Simulation summary

formula	space group	system	functional	result
SiC	P63	-	HSEsol	net magnetization 0.00 μ_B/atom
Mg2MoO5(001) slab	C2/m	-	r2SCAN meta-GGA	γ_surf 0.43 J m⁻²
Re3Si	P42/n	-	r2SCAN meta-GGA	ρ 17.29 g/cc; crystal binding energy relative to isolated atoms 6.93 eV atom⁻¹; electronic density of states at the Fermi level N(E_F) 0.55 per eV per atom
SiAs4Se8	F-43m	-	derived from HSE06, and from the study of doping limits (r2SCAN+rVV10, against HSE06's band edges)	energy span from the hole-doping limit to the electron-doping limit 0.74 eV
MgVO2	P2/m	neutral vacancy on the Mg sublattice	r2SCAN meta-GGA	change in total cell magnetization due to one vacancy 0.34 μB
Zr2SbN2	P-3m1	-	DFT (PBEsol)	enthalpy of formation -1.37 eV atom⁻¹
Cs2MgTe2	P42/mnm	-	r2SCAN+rVV10	net magnetization 0.00 μ_B/atom
Cs2CuGaAs2	P42/m	-	r2SCAN+rVV10	net magnetization 0.00 μ_B/atom